r²SCAN predicts that MoNi2Si3 (space group Pmc21) has an average interband ε₂ between 800 and 2500 nm of 18.
r²SCAN gives B1 P1 Pd6 (space group R-3, no. 148) an average interband ε₂ between 800 and 2500 nm of 38.
r²SCAN gives ScZr2Rh5 (space group Pbam) an average interband ε₂ between 800 and 2500 nm of 36.
r²SCAN gives Sc4 Se3 Si1 (space group I4/mmm, no. 139) an average interband ε₂ between 800 and 2500 nm of 9.2.